Within r2SCAN+rVV10, trigonal EuN2Sn in P3m1 (remark: doubtful: it includes the strain energy of another functional's geometry) is found to have a formation energy per atom of -0.53 eV/atom. Within PBE, tetragonal AlO6Sr2Ta in P4/mmm (remark: doubtful: it includes the strain energy of another functional's geometry) is found to have a formation energy per atom of -3.02 eV/atom. CO2 in P3221 was studied in PBE (remark: doubtful: it includes the strain energy of another functional's geometry), where its formation energy per atom equals -0.82 eV/atom. Within PBEsol, orthorhombic C4NbV3 in Cmmm (remark: doubtful: it includes the strain energy of another functional's geometry) is found to have a formation energy per atom of -0.52 eV/atom.